Nb2Ba2O7(110) (C2/m, no. 12) (12.4 Å film) was studied in r2SCAN meta-GGA, where its ionization potential equals 6.31 eV. Within optB88-vdW, γ-TaNO(001) (19.2 Å film) is found to have an ionization potential of 6.16 eV.